- gaseous Ga(OEt)3, name: triethoxogallium: B2GP-PLYP-D3(BJ)//ωB97X-D3(BJ) (remark: not checked against measurements) IP_vert 10.08 eV, ionization energy (adiabatic) 9.23 eV, electron affinity E(optimized neutral) − E(optimized anion) 0.68 eV, vertical detachment energy (VDE) of the anion 1.96 eV